LDA run on potassium palladium platinum telluride (K₂Pd₂PtTe₄) (C2/m) (remark: doubtful: it relaxed to a cell whose proportions differ from the given one's by over 8%) finished: volume = 27.2 Å³ per atom
PBE0 run on monoclinic gallium oxide, -2.4% [100] uniaxial strain finished: calculated VBM–CBM gap = 4.88 eV; vs experiment: unstrained Ga2O3 (C2/m): band gap = 4.9 eV (direct)